Computed values

Compound	Case	Method	Enthalpy relative to the P63mc phase (form 1) [meV atom⁻¹]
β-silicon carbide	at 12 gigapascals	Vashishta (force field)	-10.26